At the r2SCAN+U level, Rb2KVF6 [#12] (remark: has imaginary modes) shows a most imaginary phonon frequency of -20 1/cm, a highest lattice vibrational frequency of 570 1/cm and a highest zone-centre LO frequency of 570 1/cm. At the r2SCAN+rVV10 level, Li2Nb4O11 [#12] (remark: has imaginary modes) shows a most imaginary phonon frequency of -160 1/cm, a highest lattice vibrational frequency of 969 1/cm and a highest zone-centre LO frequency of 967 1/cm. At the r2SCAN+U level, NaZr2TiF11 [C2/m] (remark: has imaginary modes) shows a most imaginary phonon frequency of -55 1/cm, a highest lattice vibrational frequency of 658 1/cm and a highest zone-centre LO frequency of 658 1/cm. At the r2SCAN+U+rVV10 level, CrH2P3O10·2H2O [#13] (remark: has imaginary modes) shows a most imaginary phonon frequency of -27 1/cm, a highest lattice vibrational frequency of 3758 1/cm and a highest zone-centre LO frequency of 3758 1/cm.